First-principles data

Ti3W in Fm-3m, (111) surface, ending in half a plane of Ti over Ti and W | r2SCAN meta-GGA | μ_loc (topmost Ti atoms): 0.89 μB | μ_loc (topmost W atoms): 0.39 μB
Sr2Cu3O4Cl2 in I4/mmm, (103) surface, ending in half a plane of Cu over O2Cl | r2SCAN meta-GGA | μ_loc (topmost Cu atoms): 0.05 μB
nickel phosphorus trisulfide (NiPS3) in C2/m, #12, (001) facet, terminated by 3 S, with P beneath | r²SCAN+rVV10 | μ_loc (topmost Ni atoms): 1.39 μB
Gd4Hf3O12(111) surface in P-1, #2, O-terminated, with O and O beneath | r2SCAN meta-GGA | μ_loc (topmost Gd atoms): 6.85 μB
CaVO2 in R-3m, (01-15) surface, ending in half a plane of O over half a plane of V, half a plane of O and Ca | r²SCAN+U | μ_loc (topmost V atoms): 1.34 μB
potassium tetrafluorocuprate(II) (K2CuF4) in Cmce, #64, (110) facet, F-terminated, with KF beneath | r2SCAN meta-GGA | μ_loc (topmost Cu atoms): 0.75 μB
CaMnP2O7 in P-1, (100) surface, ending in O over O | r²SCAN+U | μ_loc (topmost Mn atoms): 4.20 μB
alpha-manganese molybdate(110) surface in C2/m, #12, O-terminated, with O and Mn2O4 beneath | r²SCAN+U | μ_loc (topmost Mn atoms): 4.13 μB
Cu5O2(AsO4)2(111) surface in P-1, #2, O-terminated, with O beneath | r2SCAN meta-GGA | μ_loc (topmost Cu atoms): 0.62 μB
Y3MnAlS7(12-30) surface in P6_3, #173, terminated by 2 S, with S beneath | r2SCAN meta-GGA | μ_loc (topmost Mn atoms): 4.08 μB
La2Fe2Si2C(001) surface in C2/m, #12, La-terminated, with Si beneath | r2SCAN meta-GGA | μ_loc (topmost Fe atoms): 1.66 μB
MnIn2Zr2S6 in C2/m, (10-1) surface, ending in 3 S over MnIn2Zr2 | r2SCAN meta-GGA | μ_loc (topmost Mn atoms): 4.27 μB
Cu2ScO4(111) surface in C2/c, #15, terminated by a half-occupied layer of Cu, with 2 O beneath | r2SCAN meta-GGA | μ_loc (topmost Cu atoms): 0.45 μB
barium manganese arsenide (BaMn2As2) in I4/mmm, #139, (001) facet, terminated by a half-occupied layer of Ba, with As beneath | r2SCAN meta-GGA (remark: The ionisation energy lies outside the usual range, so it may be wrong) | μ_loc (topmost Mn atoms): 3.93 μB
Rb2Co3S4(112) surface in Ibam, #72, S-terminated, with Rb beneath | r2SCAN meta-GGA | μ_loc (topmost Co atoms): 2.06 μB
InWO4(331) surface in Cmmm, #65, O-terminated, with InWO2 beneath | r²SCAN+U | μ_loc (topmost W atoms): 0.00 μB